## baddeleyite-type hafnium(IV) oxide, vacancy-Sr pair (V_O–Sr_Hf), charge 0, on the O site with 3 Hf at 2.04 to 2.14 Å, atom: O with 2 Hf at 1.95 to 2.05 Å and 1 Sr at 2.27 Å, 2.3 Å from the defect
r²SCAN results
QTAIM atomic charge of O in the ground state: -1.29 e
Δq_Bader(O) relative to the pristine bulk: 0.00 e

## β-gallium sesquioxide [C2/m, #12], Sn-In pair (Sn_Ga–In_Ga), defect charge +1, Ga site with CN = 6, host d(Ga–O) = 1.94–2.07 Å
r²SCAN results
Q_O (Bader, single atom at r = 3.4 Å from the defect centre): -1.29 e
Ga Bader charge (mean of 2 atoms, 4.1 Å from defect centre): 2.00 e